At the HISS level, H_i near the o-Hf$_{0.5}$Zr$_{0.5}$O$_{2}$(100)/a-Al$_{2}$O$_{3}$ interface (0.2 Å into the orthorhombic Hf0.5Zr0.5O2 from interface 2, bonded to 1 O at charge +1, bonded to 1 Al at charge -1, Fermi level at the VBM of orthorhombic Hf0.5Zr0.5O2, against H2 molecules) (remark: one site in one model; its depth differs with its charge; not checked against measurements) shows a defect formation energy in charge state -1 of 5.29 eV.
According to PBEsol ΔSCF on r2SCAN+rVV10 geometries, a C atom (in C11H24N3Zr; bonded to H and 2 C; one of 4 alike) of reacted ZrCp(NMe2)3 (turned into C11H24N3Zr (with H from the slab, on Hf and O)) on hydroxylated monoclinic HfO2(001), with 7.6 bridging OH per nm² (coverage 0.95 per nm²) (remark: its lab check passed, but had no case like this; other products may be lower) has a binding energy E$_{b}$ of the carbon 1s level with respect to the vacuum level of the surface without adsorbates (calibrated to one measured line) of 288.64 eV.
According to rev-vdW-DF2//r2SCAN+rVV10, the etch step (*Si)(*SiH)2SiBr + HBr(g) → (*Si)(*SiH)SiBr2 + *SiH2 (HBr breaking the Si-Si chain bond) on Si(110), with one H on each top Si atom (1.25 nm² cell) (remark: not checked against measurements) has an E$_{ads}$ of the reactant (negative if bound) of -0.23 eV and an energy of the product state with respect to the non-interacting reactants of 1.03 eV.
According to DFT (PBEsol), gallium-site iridium (Ir$_{Ga}$) in zinc blende GaAs [No. 216] (neutral charge state) (remark: rough, as its electronic state depends on the k-points) has an iridium–arsenic distance for the 4 closest arsenic neighbors of 2.36 Å.
At the PBEsol on HSE06 geometries level, Pd on Si's site in beta-Si3N4 [P63/m] (charge -1, spin 3/2, about Cs symmetry, nucleus: N with 2 Si at 1.68 Å and 1 Pd at 2.03 Å, 2.03 Å from the atom with the most spin) (remark: the ground state is unsure) shows an isotropic part of the nitrogen-14 hyperfine tensor of 16.2 MHz, a ¹⁴N anisotropic hyperfine constant b (A∥ = a + 2b) of 2.47 MHz, a ¹⁴N NQCC of -1.87 MHz and an integrated spin magnetization in the atom's Voronoi volume of 0.281 electrons.
At the DFT (r2SCAN) level, diffusion of interstitial bromine in anatase TiO$_{2}$ [No. 141] (path: the lowest for long-range travel, charge +1) (remark: not checked against measurements) shows a lowest principal component of the activation elastic dipole tensor, transition state minus the orientation average of the ground state (positive if the crystal expands) of -7.7 eV, an intermediate principal component of the activation elastic dipole, saddle point minus orientation-averaged ground state (positive if it expands the crystal) of 0.7 eV and a ΔP$_{max}$, largest principal elastic dipole of the transition state after subtracting the orientation-averaged ground-state dipole (positive for dilatation of the crystal) of 17.7 eV.
According to PBEsol at r2SCAN's lattice, the phosphorus–fluorine complex (P$_{Si}$–F$_{i}$) in 4H-SiC (4H polytype, charge 0, Cs symmetry, local vibrational mode: the 2nd highest of 2 found about its light atoms, mostly of atoms other than the defect's P and F, in a phonon gap) (remark: its lab check passed, but had no case like this; further local modes may be missing) has a harmonic frequency of 665 cm⁻¹.
According to optB86b-vdW on r2SCAN geometries, Nb dissolved in orthorhombic ZrSi$_{2}$ [No. 63] (Δμ$_{i}$ ≤ 0 and vacancy E$_{f}$ ≥ 0 as the only bounds on the rich limits, no limits from other compounds) (remark: not checked against measurements) has an equilibrium interstitial diffusion activation energy Q in the Zr-rich limit, measured from its lowest-energy site of 3.99 eV and an equilibrium interstitial diffusion activation energy Q in the Si-rich limit, measured from its lowest-energy site of 5.46 eV.
At the one-shot HSE06 on r2SCAN+rVV10 orbitals and geometries level, a free-standing (110) slab of polar orthorhombic (Pca21) Hf$_{0.5}$Zr$_{0.5}$O$_{2}$ with 8 cation layers (peroxide-forming O adatoms at a coverage of 1 per 37 Å² on each side, polar axis along [001], Hf and Zr on alternating planes) (remark: not checked against measurements) shows a surface energy per unit area (mean of both faces, relative to the crystal and free O2 at 0 K) of 1.7 J m⁻², an energy with respect to the bulk monoclinic (P21/c) phase and isolated O$_{2}$ at 0 K of 541.0 meV per cation, a total energy of the corresponding bulk phase relative to the bulk m-phase (P21/c) of 66.7 meV per cation, an energy to add oxygen from O$_{2}$ to the adsorbate-free film as peroxide, per added atom (negative if downhill) of 0.136 eV and an ionization energy shift with respect to the bare film (referenced to the bulk band edge, average of both faces) of 1.24 eV.
According to rev-vdW-DF2//r2SCAN+rVV10, the reaction H2O(g) → OH* + H* (dissociative adsorption; OH goes to the In adatom and H to the N rest atom) at an adatom and the nearest rest atom (bare In and bare N) on 2×2 In adatom structure of clean InN(000-1) (surface supercell of 1.30 nm²) (remark: not checked against measurements) has an overall reaction energy, from the separated reactants to the product of -2.41 eV.
At the r2SCAN with HSE06 band edges level, lanthanum-site boron (B$_{La}$) in rhombohedral perovskite LaAlO$_{3}$ shows a lowest stable charge state q of -2 e.
At the hybrid DFT (HSE06) level, S on O's site in monoclinic ZrO2 [P21/c] (charge +1, spin 1/2, on the O site with 3 Zr at a mean 2.09 Å, about C1 symmetry, nucleus: O with 4 Zr at 2.14 to 2.33 Å, 2.95 Å from the atom with the most spin) (remark: this charge is never the stable one) shows an oxygen-17 hyperfine interaction tensor eigenvalue closest to zero of -3.83 MHz, a ¹⁷O HFC principal value A$_{ii}$ (second largest in magnitude) of -3.98 MHz, a ¹⁷O A-tensor eigenvalue of largest magnitude of -10.5 MHz and a core contribution to the ¹⁷O Fermi contact term of 1.61 MHz.
According to HSE06 on r2SCAN geometries, an O atom (bonded to 2 Ga and 1 Zn at 1.85 to 1.89 Å) in amorphous multicomponent oxide with In, Ga and Zn cations in a mole ratio of 1:2:1 (no defects, quench #7) (remark: such values missed their lab check; a learned potential made the glass) has a C_Q (e²qQ/h) of ¹⁷O of 5.29 MHz.
According to DD-PBE0 on HSE06 geometries, Sn on Ga's site next to interstitial H in wurtzite GaN [P63mc] (charge +1, spin 1/2, about Cs symmetry, nucleus: N with 1 H at 1.03 Å and 3 Ga at 1.97 Å, 2.54 Å from the atom with the most spin) (remark: this charge is never the stable one) has an isotropic part of the nitrogen-14 hyperfine tensor of 108 MHz, a ¹⁴N anisotropic hyperfine constant b (A∥ = a + 2b) of 1.65 MHz, a ¹⁴N NQCC of 1.60 MHz and an integrated spin magnetization in the atom's Voronoi volume of 0.096 electrons.
At the RPBE level, hexagonal ZnO [No. 186] (wurtzite, under a constant hydrostatic tensile stress of 2 GPa) shows a cell parameter a of 3.340 Å and a lattice parameter c of 5.389 Å.
According to RPBE//r2SCAN+rVV10, the reaction Ni* + F* + SiI4(g) → NiI* + SiFI3(g) at a top Ni atom (originally bonded to 5 F) on NiF$_{2}$ surface with (110) orientation (cell area 1.20 nm²) (remark: not checked against measurements) has a reaction energy of the ligand's uptake of -0.79 eV.
According to RPBE, H diffusion along the Σ9 (114)[1-10] symmetric tilt grain boundary in fcc Rh (remark: the same calculation in r2SCAN missed its lab check) has a diffusion barrier of interstitial H along [1-10] of 0.15 eV and a diffusion barrier of interstitial H along [22-1] of 0.57 eV.
According to LAK on r2SCAN geometries, an In atom (bonded to 5 O; 3.20 Å from the defect) at an O vacancy holding one H (charge +1; as H on metal; the missing O was bonded to 3 In; nearest metals In at 2.1 Å, In at 2.2 Å, In at 2.2 Å, In at 3.0 Å and In at 3.5 Å) in amorphous multicomponent oxide with In, Ga and Zn cations in a mole ratio of 4:1:1 (remark: such values missed their lab check, which had only other elements; a learned potential made the glass) has a QCC C_Q for In-115 of 235 MHz.
According to DFT (r2SCAN), the zirconium–hydrogen complex (Zr$_{Al}$–H$_{i}$) in sapphire (Al$_{2}$O$_{3}$) (charge-state-specific ground-state geometry) (remark: the pair may not be bound; not checked against measurements) has a lowest principal value of the defect elastic dipole, q = +2, Fermi energy at the valence-band maximum (expansion positive) of 14.2 eV, an intermediate principal value of the elastic dipole tensor (positive = expansive) for charge state +2, Fermi level at the VBM of 22.3 eV and a P$_{1}$ in the +2 charge state for E$_{F}$ = E$_{v}$ (elastic dipole principal values ordered P$_{1}$ ≥ P$_{2}$ ≥ P$_{3}$, positive for dilatation of the crystal) of 43.0 eV.
According to TASK on r2SCAN geometries, InAlP2 (P-4m2) with Cd on 6.25% of the Al sites (6.8×10²⁰ cm⁻³) (ordered alloy, periodic array of neutral dopants, at the undoped r2SCAN lattice, no spin-orbit coupling) (remark: the same calculation in HSE06 missed its lab check) has a hole Drude effective mass of 0.702 m_0 and a Drude plasma frequency of 1.16 eV.
At the HSE06-D3(BJ)//r2SCAN+rVV10 level, the reaction Sr(dmae)* + F* + Hdmae(g) → Sr(dmae)2* + HF(g) (dmae = 2-dimethylaminoethoxide) at a top Sr atom (originally bonded to 7 F) on SrF$_{2}$ surface with (111) orientation (cell area 1.29 nm²) (remark: not checked against measurements; crowded by its periodic images) shows a reaction energy of the ligand's uptake of 0.18 eV.
According to r2SCAN on r2SCAN+rVV10 geometries, a surface Ge atom (bonded to 3 Ge, and to I of the adsorbate; 1.7 Å below the adsorbate-free surface's top heavy atom) beside reacted SiH2I2 (split into H3IO2Si (with H2O2 from the slab, with no bond to the surface), H (on Ge) and I (on Ge)) on Ge(100)-(2×1), with one OH and one H on each dimer, and every OH on the same side of the row (coverage 0.78 per nm²) (remark: other products may be lower) has a ground-state QTAIM charge of Ge of 0.22 e and a QTAIM charge of Ge in the presence of the core hole, including the hole's charge of -0.09 e.
At the ωB97M-V//r2SCAN+rVV10 level, the reaction CaCl2(py)* + 2 H* (on O) → Ca vacancy holding 2 H + CaCl2(py)(g) (py = pyridine) at a top Ca atom (originally bonded to 5 O) on CaO (100) surface, no adsorbates (cell area 1.37 nm²) (remark: not checked against measurements; a state may be metastable) shows an E$_{des}$(etch product) of 4.24 eV.
According to rev-vdW-DF2//r2SCAN+rVV10, the reaction Pb(acac)2* → Pb vacancy + Pb(acac)2(g) at a top Pb atom (originally bonded to 7 F) on (111) crystal plane of beta-phase PbF$_{2}$, as a surface (cell area 1.35 nm²) (remark: not checked against measurements; a state may be metastable; may include a rearrangement of the surface; the vacancy's form may be peculiar to r2SCAN+rVV10) has an E$_{des}$(etch product) of 2.65 eV.